SevenNet-l3i5 (machine-learned potential) gives K3Co2BiO6 (space group C2/m) (remark: not the ground state) a Debye temperature (elastic) of 371.6 K.

HISS gives TiSr2GeO6 (space group Fm-3m) a Debye temperature (elastic) of 715.8 K.

PBEsol gives Al3InSb2As2 (space group R3m) a Debye temperature (elastic) of 284.8 K.

r2SCAN gives Sr3Se2Te (space group P-3m1) a Debye temperature (elastic) of 249.4 K.